With r2SCAN+rVV10, we obtain for NaTlRuCl6 (C2) a mean Bader basin volume (Na) of 9.5 Å³, a mean Bader basin volume (Tl) of 29.6 Å³, a mean Bader basin volume (Ru) of 12.6 Å³ and a mean Bader basin volume (Cl) of 29.9 Å³.

With r2SCAN, we obtain for Cu2CoGeSe4 (Pmn2_1) a mean Bader basin volume (Cu) of 15.0 Å³, a mean Bader basin volume (Co) of 14.4 Å³, a mean Bader basin volume (Ge) of 16.4 Å³ and a mean Bader basin volume (Se) of 27.5 Å³.

With r2SCAN, we obtain for TiCoPtGa (F-43m) a mean Bader basin volume (Ti) of 9.2 Å³, a mean Bader basin volume (Co) of 13.0 Å³, a mean Bader basin volume (Pt) of 21.4 Å³ and a mean Bader basin volume (Ga) of 12.4 Å³.

Calculations on SrRhO3 (I4/mcm) with r2SCAN yield a mean Bader basin volume (Sr) of 15.3 Å³, a mean Bader basin volume (Rh) of 10.6 Å³ and a mean Bader basin volume (O) of 11.6 Å³.